monoclinic NaIrSbO₆ [P2/c]
functional: r2SCAN
maximum local magnetic moment: 0.83 μ_B
spontaneous magnetization: 0.00 T
E(lowest non-FM order) − E(FM): -33.8 meV per magnetic atom

CsBOS [Pnma]
functional: r²SCAN+rVV10
formation enthalpy: -1.8 eV atom⁻¹

La3AuSb2Te3 [Pmmn]
functional: r2SCAN
ρ_calc: 7.46 g cm⁻³
energy above the convex hull of competing phases: 35 meV per atom
cohesive energy Ec: 4.44 eV atom⁻¹
D(EF): 0.15 per eV per atom

trigonal lithium iron sulfide Li₂FeS₂ [P3m1]
functional: PBE
ρ_calc: 2.80 g cm⁻³
energy above the convex hull of competing phases: 148 meV per atom
cohesive energy Ec: 3.72 eV atom⁻¹
D(EF): 0.51 per eV per atom

orthorhombic yttrium scandium selenide YScSe₃ [Fddd]
functional: r²SCAN+rVV10
theoretical band-gap energy: 1.3 eV

NaCuHf(CN2)3 [P63]
functional: r²SCANh
magnetic moment: 0.0 μB/atom

hexagonal lutetium osmium germanide Lu₃Os₄Ge₂ [P6̄2m]
functional: r2SCAN
magnetic moment: 0.0 μB/atom

tetragonal barium copper tin oxide Ba₂CuSnO₅ [P4/mmm]
functional: r²SCAN+rVV10
formation enthalpy: -2.2 eV atom⁻¹